First-principles data

Formula; System; Functional; Result
the transition state of the gas-phase addition W((CH3)3CN)2(N(CH3)2)2 + H2O → W((CH3)3CNH)((CH3)3CN)(N(CH3)2)2(OH); singlet path; ωB97X-D3(BJ); "r(H–O) for the bond being broken 1.21 Å; Mayer bond order of the breaking H–O bond 0.53; incipient W–O bond distance 2.38 Å; MBO(W···O) for the bond being formed 0.39; incipient H–N bond distance 1.29 Å; MBO(H···N) for the bond being formed 0.40"
gas-phase protonolysis TS for Hf(CH3O)3I + HI → Hf(CH3O)2I2 + CH3OH; singlet pathway; ωB97X-D3(BJ); "incipient H–O bond distance 1.59 Å; MBO(H···O) for the bond being formed 0.12"
the product complex of the gas-phase protolysis Rh(acac)(cod) + (CH3)3CNH2 → Rh((CH3)3CNH)(cod) + Hacac; "singlet; Hacac: acetylacetone (enol), acac: acetylacetonate, cod: 1,5-cyclooctadiene"; ωB97X-D3(BJ); "H–O distance (bond formed in the reaction) 1.00 Å; H-O Mayer bond order (bond formed by the reaction) 0.89"
transition state of the gas-phase reaction MoCp2 + C6H5OH → MoH(OC6H5)Cp2; "triplet path; second reactant: a molecular model of a phenolic hydroxyl; surface modeled: an oxidised carbon mask, or a resist"; ωB97X-D3(BJ); "r(H–O) for the bond being broken 1.63 Å; Mayer bond order of the breaking H–O bond 0.15; incipient Mo–H bond distance 1.69 Å; MBO(Mo···H) for the bond being formed 0.67; incipient Mo–O bond distance 2.78 Å; MBO(Mo···O) for the bond being formed 0.22"